DFT results

1. Mg12RuIn6 (R-3): r²SCAN formation energy from the elements -0.09 eV/atom
2. C10H18Cl2CoN6 (P-1, triclinic): r²SCAN+rVV10 dNN(N–H) 1.02 Å, dNN(C–H) 1.09 Å, dNN(C–N) 1.34 Å, shortest C–C distance 1.39 Å, dNN(Co–N) 1.97 Å, dNN(Co–Cl) 2.23 Å
3. SrBSe3 (P21/c, monoclinic): HSE06 theoretical energy gap 1.97 eV
4. AgMgCl4 (P21/c, monoclinic): r²SCAN+rVV10 conduction-band effective mass 10.00 m_e
5. Cs3Pr2SmSe6 (C2/m, monoclinic): r²SCAN+rVV10 conduction-band density-of-states effective mass 1.2 m_e, NC (300 K) 3.3e+19 per cm³, energy separation to the next conduction band 0.46 eV, effective mass of a hole (m*h) 0.83 m_e, density of states effective mass of holes 1.5 m_e, effective density of states in the valence band at 300 K 4.8e+19 per cm³
6. SrScSn (P4/nmm, tetragonal), 119Sn Mössbauer spectrum: r²SCAN Sn isomer shift relative to CaSnO3 or SnO2 1.75 mm/s, quadrupole splitting (QS) at the Sn site -0.31 mm/s, principal EFG component Vzz at the Sn site 3.74 ×10²¹ V/m², Sn-site field-gradient asymmetry parameter 0.00
7. YNb2O5N (P1, triclinic): HSE06 theoretical min. direct gap 3.92 eV, theoretical band gap including spin-orbit coupling 3.91 eV
8. Ba2FeNi2N2 (Cmce, orthorhombic): r²SCAN average Bader volume per Ba atom 27.9 Å³, average Bader volume per Fe atom 20.5 Å³, average Bader volume per Ni atom 18.7 Å³, average Bader volume per N atom 12.7 Å³
9. RuRhAl2 (Fm-3m): r²SCAN formation energy from the elements -0.99 eV/atom
10. Sc2HfP (Cmcm, orthorhombic): r²SCAN shear modulus μ 64.3 GPa, Young's modulus (Y) 158 GPa, Poisson's ratio (μ) 0.23, density 6.31 g/cc, K 96.4 GPa, universal anisotropy 0.33
11. orthorhombic Cs2MoO4: r²SCAN me*[100] 3.4 m_e, effective electron mass in the c direction 9.6 m_e, electron effective mass along the b axis 22 m_e
12. Ba2YCu2InO7 (P4/mmm, tetragonal): r²SCAN V/N 14.2 Å3/atom
13. Rb2NaPaS4 (P2/m, monoclinic): HSE06 theoretical min. direct gap 2.90 eV, theoretical band gap including spin-orbit coupling 2.60 eV, theoretical lowest direct energy gap with spin–orbit effects 2.69 eV
14. Hf2V3Cr (R-3m): r²SCAN saturation magnetisation μ_0M_s 0.24 T, degree of spin polarisation at the Fermi energy -30 %
15. K3Eu(PO4)2 (P21/m, monoclinic): r²SCAN bulk-to-shear modulus ratio 1.82, speed of sound (longitudinal) 5.05 km s⁻¹, sound velocity vT (shear mode) 2.85 km s⁻¹, average acoustic velocity 3.17 km s⁻¹, T_Debye 389 K, glass limit of κ_lat 1.0 W/(m·K)
16. Ca2Ga2GeO7 (P21, monoclinic): r²SCAN average net Bader charge per Ca atom 1.66 e, average net Bader charge per Ga atom 1.90 e, average net Bader charge per Ge atom 2.40 e, average net Bader charge per O atom -1.36 e
17. In2ThCl6 (P21/c, monoclinic): r²SCAN+rVV10 shifted to the HSE06 gap refractive index at 589 nm at 11° to the c axis 1.98, n (E ∥ b, λ = 589 nm) 1.99, real part of the refractive index at 589 nm with the electric field 45° off the a axis 1.99
18. BiSn4TeSe2 (P2/m): r²SCAN+rVV10 bare plasma frequency ωpl 4.15 eV, √⟨v_F²⟩ 6.61 ×10⁵ m/s, ρλ 20.5 ×10⁻¹⁶ Ω m², lowest free-carrier plasma energy 3.97 eV, maximum Drude plasma frequency 4.44 eV, resistivity scaling figure of merit ρλ for the best axis 18.2 ×10⁻¹⁶ Ω m²
19. Ca2IrO4 (P-62m, hexagonal): HSE06 magnitude of the largest Ir magnetic moment within atomic spheres 0.51 μ_B
20. PbAtBr2 (C2/m, monoclinic): r²SCAN+rVV10 shortest At–At distance 2.91 Å, dNN(Pb–Br) 2.98 Å
21. Cs2Ni2PdS4 (Fmmm): r²SCAN+rVV10 principal EFG component Vzz at the Cs site -6.68 ×10²¹ V/m², Cs-site field-gradient asymmetry parameter 0.29, Cs quadrupolar coupling constant CQ (absolute value) 0.554 MHz, highest NQR transition frequency for Cs 0.118 MHz, principal EFG component Vzz at the Ni site -12.0 ×10²¹ V/m², Ni-site field-gradient asymmetry parameter 0.43
22. LaZn7Al5 (Imm2, orthorhombic): r²SCAN n(Al 3p) per atom summed over filled states 2.8, band center ε_3p − EF of occupied Al states -4.18 eV
23. Y2NiRh4P3 (P-4m2, tetragonal): r²SCAN partial DOS of Y 4d states at EF per eV and Y atom 0.41, partial DOS of Ni 3d states at EF per eV and Ni atom 1.38, partial DOS of Rh 4d states at EF per eV and Rh atom 0.53, partial DOS of P 3p states at EF per eV and P atom 0.22
24. AgBiO2 (P21/m, monoclinic): r²SCAN+rVV10 n(O 2p) per atom summed over filled states 5.0, occupied O 2p band centre relative to the VBM -3.04 eV